compound & system & method & remark & d_C-H [Å] & d_C-N [Å] & height relative to the topmost heavy atom of the surface before adsorption [Å] \\
\hline
OH-terminated α-cristobalite SiO$_2$(101) bearing 4.9 single Si–OH groups per square nanometer & C atom (in C4H12N2Si; bonded to 2 H and N) of the adsorbed product of the step O-SiH(NMe2)2* + H → O-SiH(NMe2)(NMeCH2)* + H2 (earlier: SiH(NMe2)3 binds at O-H and loses NMe2 as HNMe2), at a coverage of 0.61/nm² & r2SCAN+rVV10 & the product may have lower forms & 1.08 & 1.38 & 1.8 \\